Computed values

formula & system & theory & remark & E_f(Ir_Si) with respect to solid Ir and Si [eV] \\
\hline
Ir in place of one Si atom 5.0 Å below the Si/Ti-terminated TiSi(210) surface & axes b < c < a & r²SCAN+rVV10 on rescaled rev-vdW-DF2 geometries & the same calculation in rev-vdW-DF2 missed its lab check on pure metals & 0.70 \\